Calculated properties

With SevenNet-0+D3(BJ) (machine-learned potential), we obtain for MgMoN2 (space group P63/mmc) (+1% biaxial strain in the (0001) plane) an energy relative to the unstrained cell of 3.464 meV/atom and a mean in-plane stress, positive in tension of 5.568 GPa. Calculations on PtS2 (space group P63mc) (+1.6% biaxial strain in the (0001) plane, other dimensions held) with DFT-LDA yield an energy relative to the unstrained cell of 7.159 meV/atom and a mean in-plane stress, positive in tension of 3.974 GPa. With DFT (PBEsol), we obtain for Mg2Pb3S3Se2 (space group R-3m) (-2% biaxial strain in the (10-10) plane) an energy relative to the unstrained cell of 6.146 meV/atom and a mean in-plane stress, positive in tension of -2.129 GPa. Calculations on orthorhombic H₂HgNCl (space group Pmma) (+1% strain along the [010] axis, no transverse cell relaxation) with SCAN+rVV10 yield an energy relative to the unstrained cell of 0.247 meV/atom and a uniaxial stress, positive in tension of 0.549 GPa. Calculations on monoclinic barium aluminate (space group C2) (under uniaxial strain of -1.2% in the [001] direction) with rigid-ion Morse (force field) (remark: doubtful) yield an energy relative to the unstrained cell of -0.143 meV/atom and a uniaxial stress, positive in tension of 0.066 GPa. With PET-OMat-S (machine-learned potential), we obtain for ThSi2-type YSi2 (space group I41/amd) (+3% biaxial strain in the (110) plane) an energy relative to the unstrained cell of 16.73 meV/atom and a mean in-plane stress, positive in tension of 4.515 GPa. With PET-OMat-S (machine-learned potential), we obtain for tetragonal InGaB₂N₄ (space group I-42m) (+0.8% biaxial strain parallel to (110)) an energy relative to the unstrained cell of 1.865 meV/atom and a mean in-plane stress, positive in tension of 3.961 GPa. With r2SCAN meta-GGA, we obtain for orthorhombic In₄PAsSb₂ (space group Pmm2) (+0.5% biaxial strain parallel to (001)) an energy relative to the unstrained cell of 0.335 meV/atom and a mean in-plane stress, positive in tension of 0.350 GPa. With r2SCAN meta-GGA, we obtain for MgBiO3 (space group R-3) (+2% biaxial strain in the (10-10) plane, other dimensions held) an energy relative to the unstrained cell of 9.799 meV/atom and a mean in-plane stress, positive in tension of 5.565 GPa. Calculations on hexagonal molybdenum ditelluride (+1% strain along the [11-20] axis, no transverse cell relaxation) with rev-vdW-DF2 yield an energy relative to the unstrained cell of 0.886 meV/atom and a uniaxial stress, positive in tension of 1.179 GPa. With SevenNet-0 (machine-learned potential), we obtain for α-beryllium oxide (under uniaxial strain of +3.6% in the [1-100] direction) an energy relative to the unstrained cell of 9.384 meV/atom and a uniaxial stress, positive in tension of 11.85 GPa. Calculations on chalcostibite CuSbS2 (space group Pnma) (+1.2% uniaxial strain along [100]) with r2SCAN meta-GGA yield an energy relative to the unstrained cell of 0.937 meV/atom and a uniaxial stress, positive in tension of 1.183 GPa. With rev-vdW-DF2, we obtain for orthorhombic Pb₄SnS₃Se₂ (space group Imm2) (-3% biaxial strain parallel to (100)) an energy relative to the unstrained cell of 16.27 meV/atom and a mean in-plane stress, positive in tension of -3.200 GPa. Calculations on tetragonal AlBAs₂ (space group P-4m2) (-1.5% biaxial strain parallel to (001)) with optB88-vdW yield an energy relative to the unstrained cell of 4.489 meV/atom and a mean in-plane stress, positive in tension of -2.636 GPa. Calculations on orthorhombic Cd₃Hg₂S₄Te (space group Imm2) (+1.5% biaxial strain parallel to (100)) with Stillinger-Weber (force field) yield an energy relative to the unstrained cell of 3.904 meV/atom and a mean in-plane stress, positive in tension of 1.550 GPa. Calculations on rhombohedral lanthanum aluminate (space group R-3c) (under uniaxial strain of +2.4% in the [1-100] direction) with r2SCAN meta-GGA yield an energy relative to the unstrained cell of 5.872 meV/atom and a uniaxial stress, positive in tension of 7.288 GPa.